At the r2SCAN level, hexagonal W2Be2C3 (P6_3/mmc) (partner: Ti(0001), face: (0 0 1)) shows a work of adhesion to Ti(0001) by r2SCAN of 3.32 J/m² and a wetting ratio with Ti(0001) by r2SCAN of 0.75.